DFT results

| Crystal | Space group | System | Functional | Remark | Highest phonon wavenumber at q = 0 (without LO–TO splitting) [cm^-1] |
|---|---|---|---|---|---|
| CdPb3SSeTe2 | Cm, #8 | - | DFT (PBEsol) | without LO-TO splitting | 221 |
| Al4P3As | P-4m2 | +2% biaxial strain in the (001) plane, other dimensions held | DFT (PBEsol) | without LO-TO splitting | 437 |
| SrTe | P6_3/mmc, #194 | pressurized to 6 GPa | PET-MAD-S 1.6 (machine-learned potential) | without LO-TO splitting | 188 |
| NbCu2Pt | P4/mmm | - | DFT (PBEsol) | without LO-TO splitting | 213 |
| Ti5Te | Cmmm, #65 | pressurized to 12 GPa | PET-OMAD-S (machine-learned potential) | without LO-TO splitting | 303 |
| LaCuIrP2 | I-4m2, #119 | - | HSE06 hybrid DFT | without LO-TO splitting | 298 |
| Rb2HgBr3Cl | Cm | - | DFT (PBEsol) | without LO-TO splitting | 250 |
| CoNiAl2 | P4/mmm, #123 | - | r2SCAN meta-GGA | without LO-TO splitting | 380 |